Calculated properties

We ran r²SCAN+rVV10 on BaHCl(001) [P4/nmm]/SrTiO3(100) [Pm-3m] and found that its work of separation is 0.395 J/m², its shortest distance across is 2.64 Å and its interface dipole is 0.203 eV.

We ran r²SCAN+rVV10 on Na3As(10-11) [P63/mmc]/RbI(100) [Fm-3m] and found that its work of separation is 0.315 J/m², its shortest distance across is 3.14 Å and its interface dipole is 0.148 eV.

When YSi2(10-10) [P6/mmm]/GaP(110) [F-43m] is calculated with r²SCAN+rVV10 (remark: this method failed a lab check: work of separation), the work of separation is 0.832 J/m².

When YAg(100) [Pm-3m]/LaOS(110) [Cmce] is calculated with r²SCAN+rVV10 (remark: this method failed a lab check: work of separation), the work of separation is 3.50 J/m².

When TiRu(100) [Pm-3m]/Mo2N(001) [I41/amd] is calculated with r²SCAN+rVV10, the work of separation is 5.54 J/m², the shortest distance across is 2.04 Å and the contact potential is 0.427 eV.

When Cu2O(110) [Pn-3m]/SiB3(010) [Imma] is calculated with r²SCAN+rVV10, the work of separation is 2.90 J/m², the shortest distance across is 1.70 Å and the interface dipole is -0.362 eV.

When KTbS2(0001) [R-3m]/Mg2Sn(111) [Fm-3m] is calculated with r²SCAN+rVV10, the work of separation is 0.455 J/m², the shortest distance across is 2.43 Å and the interface dipole is -2.58 eV.

When K2Te(110) [Fm-3m]/MgAl2O4(110) [Fd-3m] is calculated with r²SCAN+rVV10, the work of separation is 0.773 J/m², the shortest distance across is 2.50 Å and the interface dipole is -1.52 eV.

When HfN(100) [Fm-3m]/Ti5Si4(001) [P41212] is calculated with r²SCAN+rVV10, the work of separation is 2.74 J/m², the shortest distance across is 1.90 Å and the contact potential is -1.90 eV.

When Al(100) [Fm-3m]/SrRuO3(010) [Pnma] is calculated with r²SCAN+rVV10, the work of separation is 3.99 J/m², the shortest distance across is 1.78 Å and the contact potential is -0.475 eV.

When SiGe(110) [F-43m]/Rb2ZnCl4(001) [Pnma] is calculated with r²SCAN+rVV10, the work of separation is 0.291 J/m², the shortest distance across is 2.35 Å and the interface dipole is 1.70 eV.

When WB(001) [I41/amd]/LiPd(10-10) [P-6m2] is calculated with r²SCAN+rVV10, the work of separation is 3.48 J/m², the shortest distance across is 2.04 Å and the contact potential is 0.103 eV.

When Ca2PI(0001) [R-3m]/Si3N4(10-10) [P63/m] is calculated with r²SCAN+rVV10, the work of separation is 0.335 J/m², the shortest distance across is 2.85 Å and the interface dipole is -1.87 eV.

When NbAs2(001) [C2/m]/SrCN2(01-12) [R-3m], lattice match 4 is calculated with r²SCAN+rVV10 (remark: this method failed a lab check: work of separation), the work of separation is 0.893 J/m².

When Ag2ZnSnS4(001) [I-42m]/SiS2(010) [Ibam] is calculated with r²SCAN+rVV10, the work of separation is 0.325 J/m², the shortest distance across is 2.97 Å and the interface dipole is 0.625 eV.

When Fm-3m PbSe(100) on Fm-3m NaF(100) is calculated with r²SCAN+rVV10, the work of separation is 0.306 J/m², the shortest distance across is 2.98 Å and the interface dipole is 0.715 eV.

We ran r²SCAN+rVV10 on MoP(10-10) [P-6m2]/NbB(010) [Cmcm] and found that its work of separation is 5.53 J/m², its shortest distance across is 2.50 Å and its contact potential is 1.37 eV.

We ran r²SCAN+rVV10 on MoP2(021) [Cmc21]/Sb2TeSe2(0001) [R3m] (remark: this method failed a lab check: work of separation) and found that its work of separation is 0.913 J/m².

We ran r²SCAN+rVV10 on RbHoO2(0001) [R-3m]/Tl2BeF4(100) [Pnma] and found that its work of separation is 1.05 J/m² and its shortest distance across is 2.41 Å.

We ran r²SCAN+rVV10 on Nb3Au(110) [Pm-3n]/Ta2N(10-10) [P-31m] and found that its work of separation is 4.93 J/m², its shortest distance across is 2.13 Å and its contact potential is -0.144 eV.

We ran r²SCAN+rVV10 on TiIr3(100) [Pm-3m]/TiC(100) [Fm-3m] and found that its work of separation is 4.24 J/m², its shortest distance across is 2.02 Å and its contact potential is 0.442 eV.

We ran r²SCAN+rVV10 on NiGe(011) [Pnma]/MgB9N(10-11) [R-3m] (remark: this method failed a lab check: work of separation) and found that its work of separation is 2.38 J/m².

We ran r²SCAN+rVV10 on YB2(11-20) [P6/mmm]/MgAl2O4(110) [Fd-3m] (remark: this method failed a lab check: work of separation) and found that its work of separation is 2.05 J/m².

When I4/mmm Ba2ZrO4(001) on Pnma LaYO3(100) is calculated with r²SCAN+rVV10, the work of separation is 0.712 J/m², the shortest distance across is 2.58 Å and the interface dipole is -1.63 eV.

We ran r²SCAN+rVV10 on YbPd(110) [Pm-3m]/CdSe(110) [F-43m] (remark: this method failed a lab check: work of separation) and found that its work of separation is 1.44 J/m².

When R-3c LaAlO3(10-14) on Fd-3m Si(110) is calculated with r²SCAN+rVV10, the work of separation is 2.11 J/m², the shortest distance across is 1.75 Å and the interface dipole is -2.57 eV.

When Pt(110) [Fm-3m]/Mo3Al2C(110) [P4132] is calculated with r²SCAN+rVV10, the work of separation is 5.93 J/m², the shortest distance across is 2.37 Å and the contact potential is 1.24 eV.

When Ag(111) [Fm-3m]/PaN(100) [Fm-3m] is calculated with r²SCAN+rVV10, the work of separation is 1.91 J/m², the shortest distance across is 3.03 Å and the contact potential is 1.82 eV.

When ErMg(110) [Pm-3m]/Sb2Te(0001) [P-3m1] is calculated with r²SCAN+rVV10, the work of separation is 1.37 J/m², the shortest distance across is 2.76 Å and the contact potential is -0.612 eV.

We ran r²SCAN+rVV10 on P63mc PbI2(0001) [4H polytype] on Fdd2 Ba3P4(010) and found that its work of separation is 0.477 J/m², its shortest distance across is 2.67 Å and its interface dipole is 1.38 eV.

We ran r²SCAN+rVV10 on Ca3WO6(001) [P21/c]/Si(110) [Fd-3m] and found that its work of separation is 1.66 J/m², its shortest distance across is 1.68 Å and its interface dipole is -2.96 eV.

We ran r²SCAN+rVV10 on W(100) [Im-3m]/Cu2CdSiS4(110) [Pmn21] (remark: this method failed a lab check: work of separation) and found that its work of separation is 2.73 J/m².